DFT results

Crystal, Symmetry, Functional, Formation energy per atom [eV per atom]
Al3Ga5N7P, P3m1, DFT-PBEsol, -0.75